Calculated properties

clean Mo(110) surface, surface Mo atom (bonded to H and 10 Mo; level with the adsorbate-free surface's top heavy atom; one of 2 alike) beside the adsorbed product of the step Me* → CH2* + H* (earlier: Me is adsorbed alone), coverage = 0.89/nm2 by PBEsol ΔSCF on r2SCAN+rVV10 geometries (remark: the product may have lower forms) => binding energy of the Mo 3d5/2 photoemission line (zero at the Fermi level, calibrated using one measured line) 227.72 eV, Mo 3d5/2 chemical shift referenced to the substrate's own Mo 3d5/2 line -0.18 eV